DFT results

| Compound | System | Functional | Magnetic moment within the H's atomic spheres (at 2.14 fs) [μB] | Magnetic moment within the H's atomic spheres (at 4.94 fs) [μB] | Magnetic moment within the H's atomic spheres (at 9.17 fs) [μB] | Magnetic moment within the H's atomic spheres (at 15.19 fs) [μB] |
|---|---|---|---|---|---|---|
| clean Si(100)-p(2×2) (buckled dimers) + 1.7 HCl/nm² | recoil ejection of H from the surface, 3.706 eV primary knock-on atom H, 0.51 Å deeper than the outermost atom, 1 H–Si bond to the slab, directed along the normal toward vacuum, 1.18 nm² cell, 0 K, one simulation | r2SCAN molecular dynamics | 0.00 | 0.00 | 0.32 | 0.36 |